Calculated properties

MgIn2TiO6 [Pmmn]; r2SCAN+U; E_f: -2.56 eV atom⁻¹
rhombohedral SrAc2O4 (strontium actinium oxide) [No. 166]; r2SCAN; E_f: -3.37 eV atom⁻¹
tetragonal Ti2La3N5I2 [No. 139]; r2SCANh; E_f: -1.88 eV atom⁻¹
ZrTi3Si8 [Pmm2]; r2SCAN; E_f: -0.57 eV atom⁻¹
cubic KUO3 (potassium uranium oxide) [No. 221]; PBE; E_f: -2.90 eV atom⁻¹; vs expt.: formation enthalpy = -1522.9 kJ/mol (powder, 298.15 K, solution calorimetry)
trigonal Li6YBi3 intermetallic [No. 164]; r2SCAN; E_f: -0.68 eV atom⁻¹
hexagonal Co9H (cobalt hydride) [No. 186]; r2SCAN; E_f: 0.04 eV atom⁻¹
tetragonal TlAlF4 (thallium aluminum fluoride) [No. 140]; r2SCAN; E_f: -3.26 eV atom⁻¹
orthorhombic ThTe (thorium telluride) [No. 62]; PBE; E_f: -1.02 eV atom⁻¹
monoclinic FeAlO5P [No. 12]; r2SCAN; E_f: -2.45 eV atom⁻¹
rhombohedral La4NiMn3O12 (lanthanum nickel manganese oxide) [No. 148]; r2SCAN+U; E_f: -2.92 eV atom⁻¹
tetragonal CrSe (chromium selenide) [No. 131]; r2SCAN+rVV10; E_f: -0.54 eV atom⁻¹